* InCrO$_3$ (No. 148), start: HSE06: spin-polarised G0W0@HSE06 energy of the lowest unoccupied d state relative to the CBM (G0W0 on HSE06) 0.70 eV